According to r²SCAN+U+rVV10, AsCu2F6 (No. 15) has an electrons per atom (filled shells, F 2p) of 5.5 and a band centre from the Fermi level (filled shells, F 2p) of -6.04 eV.
According to r²SCAN+rVV10, Co2MnSe6 (C2/m) has a mean Bader basin volume (Co) of 10.0 Å³, a mean Bader basin volume (Mn) of 9.9 Å³ and a mean Bader basin volume (Se) of 24.1 Å³.
According to r2SCAN, Al12Co (No. 204) has a colour CIELAB (L*) of 90, a colour CIELAB (a*) of 1, a colour CIELAB (b*) of 0.00 and a colour CIELAB (C*) of 1.
According to r2SCAN, Y2Cu3AuGa4 (P-4m2) has a mean Bader charge (Y) of 1.74 e, a mean Bader charge (Cu) of -0.58 e, a mean Bader charge (Au) of -1.14 e and a mean Bader charge (Ga) of -0.15 e.
According to r²SCAN+U, Co2F6Na (No. 12) has a mean Bader basin volume (Na) of 8.5 Å³, a mean Bader basin volume (Co) of 8.1 Å³ and a mean Bader basin volume (F) of 14.8 Å³.
At the r2SCAN level, PZO (PbZrO3) (No. 14) shows an elastic constant (C44) of 50.2 GPa, an elastic constant (C55) of 45.3 GPa, an elastic constant (C66) of 46.0 GPa, an elastic constant (C15) of 17.6 GPa, an elastic constant (C25) of -5.7 GPa and an elastic constant (C35) of -14.1 GPa.
At the r2SCAN level, Ca2La (C2/m) shows a resistivity times mean free path along worst axis of 120 ×10⁻¹⁶ Ω m².
According to r²SCAN+rVV10, ReOF3 (P42/mnm) has a mean Bader charge (Re) of 2.69 e, a mean Bader charge (O) of -0.95 e and a mean Bader charge (F) of -0.58 e.
According to r2SCAN, Ca7CuO12Pt2 (No. 5) has an elastic constant (C46) of 10.4 GPa.
At the r²SCAN+rVV10 shifted to the HSE06 gap level, C10H9ClN4OS (P-1) shows an onset of direct absorption at 1 per μm of 3.76 eV, a calculated onset above band gap of 0.02 eV, an onset of direct absorption at 10 per μm of 3.94 eV, a direct absorption at 589 nm of 0.00 per μm and an efficiency of an ideal solar cell 0.5 μm thick by direct absorption of 0.4 %.
At the r2SCAN level, Ti6NS2 (C2/m) shows an elastic constant (C46) of 2.3 GPa.
At the r2SCAN level, Ca2Pd5Bi3 (Cmc21) shows a mean Bader basin volume (Ca) of 14.0 Å³, a mean Bader basin volume (Pd) of 21.3 Å³ and a mean Bader basin volume (Bi) of 27.2 Å³.
According to r2SCAN, BCCoZr (No. 129) has a formation energy of -0.63 eV/atom.
At the r2SCAN level, Sr2Cu4Ge3Sb (P-4m2) shows a shear modulus of 36.0 GPa, a Young's modulus of 93.4 GPa, a Poisson ratio of 0.30, a density of 6.58 g/cm³, a hydrostatic bulk modulus of 76.4 GPa and a universal anisotropy index of 0.04.
At the r²SCAN+rVV10 level, C6H14Cl2N2O2Pt (Pc) shows a hole mass (along a) of 16 m_e and a hole mass (normal to the ab plane) of 40 m_e.
According to r2SCAN, FeLi7N4 (No. 11) has a net magnetic moment of 0.25 μB/atom.